DFT results

When Cu₂CdGeSeS₃ (Cm) is calculated with HSE06 (remark: doubtful: it includes the strain energy of another functional's geometry), the mixing energy relative to Cu₂CdGeSe₄ and Cu₂CdGeS₄ in the I4̄2m structure is 4.046 meV atom⁻¹.
We ran r²SCAN on Yb2Pd3Ir (R-3m) (remark: doubtful: two programs disagree under PBEsol) and found that its mean density of states in a window of roughly ±0.4 eV centred on EF is 0.458 states/eV per atom and its mixing energy relative to YbIr₂ and YbPd₂ in the Fd3̄m structure is 41.90 meV atom⁻¹.
When a Mn substitutional on vanadium (Mn_{V}) in InVO₄-V (1 in 4) is calculated with LDA, the total spin moment per cell is 2 μB and the maximum local spin moment is 1.754 μB.
When a Li substitutional on Cu (Li_{Cu}) in Hf₄CuGaC₂ (P6̄m2) (1 in 4) is calculated with HSE06, the mean density of states in a window of roughly ±0.4 eV centred on EF is 0.404 states/eV per atom.
When a Ga substitutional on Si (Ga_{Si}) in NaAlSi (P4/nmm) (1 in 8) is calculated with r²SCAN, the unit-cell parameter a is 4.085 Å, the cell parameter along the c axis is 7.415 Å, the mean distance between the dopant and its 4 nearest neighbours is 2.627 Å and the relative change in volume per atom is 0.447 %.
When a Zr substitutional on Nb (Zr_{Nb}) in Nb₂C (P3̄m1) (1 in 18) is calculated with GGA-PBEsol, the substitution energy E_sub is 0.0 eV.
When ordered Ca₂Al₀.₅Ga₁.₅O₅ (C2) is calculated with r²SCAN, the mixing energy relative to Ca₂Ga₂O₅ and Ca₂Al₂O₅ in the Ima2 structure is -2.334 meV atom⁻¹.
We ran r²SCAN on the (110) surface of Sr2Pd3 (Cmce) (7.2 Å film) and found that its average nearest-neighbor distance is 2.784 Å, its separation of the film's two opposite outermost atomic planes is 6.341 Å and its minimum atomic pair distance r_min is 2.616 Å.
When a Cd substitutional on Tl (Cd_{Tl}) (6-fold site) in NaAgTl₂F₆ (R3) (1 in 6) is calculated with MS0, the total spin moment per cell is 1 μB and the maximum local spin moment is 0.601 μB.
We ran r²SCAN+D3(BJ) on a W substitutional on Hf (W_{Hf}) (site 3 of 3) in Hf₃NbMo₂N₆ (R3) (1 in 12) (remark: doubtful) and found that its substitution energy E_sub is 2.5 eV.
We ran GGA-PBEsol on a neutral O interstitial in Sc3InGaN5 (R3m) (40-atom cell, from the pure elements) and found that its E_f is 0.8 eV.
We ran HSE06 on the Zr₂PtGe (010) surface (P2₁/m) (3.9 Å film) and found that its mean density of states in a window of roughly ±0.2 eV centred on EF is 0.792 states/eV per atom.